amorphous SiO<sub>2</sub> with a surface OH density of 4.1 nm⁻², band of the O-H stretch of OH bonded to Hf (one mode per cell) at the reacting site after the step (O)2Hf(NEtMe)2* + H2O → (O)2Hf(NEtMe)(OH)* + HNEtMe (earlier: Hf(NEtMe)4 binds at O-H and loses NEtMe as HNEtMe, then the grafted group loses NEtMe as HNEtMe to another O-H), 1.5 nm² cell
functional: DFT-PBEsol
remark: not checked against measurements; one small patch, and a learned potential made the glass; the product may have lower forms
infrared intensity (per cell, field normal to the surface): 120 km/mol